Task: estimate the PET-MAD-S 1.6 (machine-learned potential) result for orthorhombic Ag3Cu5 in Cmmm, No. 65.
Answer: bulk modulus 115 GPa

Q: What does PET-MAD-S 1.6 (machine-learned potential) give for rhombohedral Li2CdZnAs2 in R3m, No. 160?
A: The bulk modulus is 54 GPa.

Q: What does SevenNet-0 (machine-learned potential) give for monoclinic ZnIn2SeS3 in Cm, No. 8?
A: The bulk modulus is 30 GPa.

Q: What does AM05 give for hexagonal NaBeSb in P-6m2, No. 187?
A: The bulk modulus is 35 GPa.

Q: What does MACE-MPA-0+D3(BJ) (machine-learned potential) give for orthorhombic Cs3Au2I in Immm, No. 71?
A: The bulk modulus is 10 GPa.

Task: estimate the rVV10 result for rhombohedral Zr3Te4 in R-3m, No. 166.
Answer: bulk modulus 40 GPa

Task: estimate the PBEsol result for orthorhombic Al2NP in Pmc21, No. 26.
Answer: bulk modulus 128 GPa

Q: What does HSE06 give for rhombohedral Sr2Au3Pb in R-3m, No. 166?
A: The bulk modulus is 56 GPa.